Computed values

compound	symmetry	system	functional	direction-averaged hole mass mh (harmonic mean) [m0]	polycrystalline shear modulus in the Voigt-Reuss-Hill approximation [GPa]	VRH Young's modulus [GPa]	elastic modulus C11 [GPa]	elastic modulus C12 [GPa]
LiTiIrSn	F-43m, cubic	in the LiHfIrSn lattice	BLYP	0.866	32.79	88.26	132.5	77.01